{"compound": "SrPb2SnTeSe3", "space_group": "Pmmm", "system": "start: HSE06", "method": "G₀W₀@HSE06 with spin-orbit coupling", "margin of the class by G0W0 [eV]": 0.34, "inversion energy by G0W0 (negative if inverted) [eV]": -0.34, "lasting inversion energy by G0W0 [eV]": -0.34}